Simulation summary

r2SCAN predicts that orthorhombic Rh₃NiAl₆ [Amm2, no. 38] has a longest distance from Rh to its first shell of neighbours of 3.085 Å.
PBEsol predicts that tetragonal HfTiZn₄Al₆ [I-42m, no. 121] has a lowest optical phonon at the zone centre (negative if imaginary) of 92.42 cm⁻¹.